First-principles data

Crystal; Space group; System; Theory; Remark; Binding energy (positive if they attract) [eV]
copper; Fm-3m; interstitial N-N pair, supercell of 108 sites, d(N–N) = 4.37 Å, no host neighbors in common, CN(N–Cu) = 6 each; r2SCAN; "not checked against measurements; may not be converged with the k-mesh"; -0.002